First-principles data

HSE run on zinc-blende GaAs in F-43m, Na on Ga's site, in its lowest form at each charge (remark: the spin is unsure) finished: minimum principal component of the elastic dipole tensor for q = 0 (positive = expansive) = 5.0 eV, intermediate principal elastic dipole component, charge 0 (sign convention: positive = expansive) = 6.3 eV, largest principal value of the elastic dipole tensor in charge state 0 (positive for lattice expansion) = 8.1 eV
r²SCAN run on α-alumina, La_Al-Ge_Al complex, most favourable atomic arrangement for each defect charge (remark: not checked against measurements) finished: min eig(Pij), elastic dipole tensor, q = +1, EF − E_VBM = 0 (positive for expansion) = 25.7 eV, middle principal elastic dipole moment at charge +1, Fermi level at VBM (sign convention: positive expands the crystal) = 34.3 eV, most positive principal value of the elastic dipole tensor for charge state +1, Fermi level pinned at the VBM (positive for an expansive defect) = 34.3 eV
GGA-PBEsol run on wurtzite beryllium oxide, point defect Pdᵢ, most stable configuration on the diffusion path (remark: not checked against measurements) finished: minimum principal component of the elastic dipole tensor for q = 0 (positive = expansive) = 24.0 eV, intermediate principal elastic dipole component, charge 0 (sign convention: positive = expansive) = 29.7 eV, largest principal value of the elastic dipole tensor in charge state 0 (positive for lattice expansion) = 38.0 eV
HSE run on beta-silicon nitride, Va_Si-C_Si complex, most favourable atomic arrangement for each defect charge (remark: the spin is unsure; the supercell may bias an open shell's anisotropy; not checked against measurements) finished: minimum principal component of the elastic dipole tensor for q = 0 (positive = expansive) = -12.8 eV, intermediate principal elastic dipole component, charge 0 (sign convention: positive = expansive) = -10.8 eV, largest principal value of the elastic dipole tensor in charge state 0 (positive for lattice expansion) = 15.2 eV
r²SCAN run on aluminum nitride (AlN), Zr_Al-Mg_Al complex, most favourable atomic arrangement for each defect charge (remark: not checked against measurements) finished: minimum principal component of the elastic dipole tensor for q = 0 (positive = expansive) = 10.6 eV, intermediate principal elastic dipole component, charge 0 (sign convention: positive = expansive) = 19.7 eV, largest principal value of the elastic dipole tensor in charge state 0 (positive for lattice expansion) = 21.0 eV
r²SCAN run on diamond cubic Si in Fd-3m, S on Si's site next to a vacancy of Si, in its lowest form at each charge finished: min eig(Pij), elastic dipole tensor, q = +1, EF − E_VBM = 0 (positive for expansion) = -21.9 eV, middle principal elastic dipole moment at charge +1, Fermi level at VBM (sign convention: positive expands the crystal) = -6.5 eV, most positive principal value of the elastic dipole tensor for charge state +1, Fermi level pinned at the VBM (positive for an expansive defect) = 2.6 eV
HSE run on beta-gallium oxide in C2/m, Hᵢ-Hf_Ga complex, most favourable atomic arrangement for each defect charge (remark: the pair may not be bound; not checked against measurements) finished: min eig(Pij), elastic dipole tensor, q = +2, EF − E_VBM = 0 (positive for expansion) = 10.1 eV, middle principal elastic dipole moment at charge +2, Fermi level at VBM (sign convention: positive expands the crystal) = 14.0 eV, most positive principal value of the elastic dipole tensor for charge state +2, Fermi level pinned at the VBM (positive for an expansive defect) = 14.2 eV
HSE run on Si2N2O in Cmc21, Al on Si's site next to Al on Si's site, in its lowest form at each charge (remark: the supercell may bias an open shell's anisotropy; not checked against measurements) finished: min eig(Pij), elastic dipole tensor, q = -1, EF − E_VBM = 0 (positive for expansion) = 8.3 eV, middle principal elastic dipole moment at charge -1, Fermi level at VBM (sign convention: positive expands the crystal) = 14.9 eV, most positive principal value of the elastic dipole tensor for charge state -1, Fermi level pinned at the VBM (positive for an expansive defect) = 18.0 eV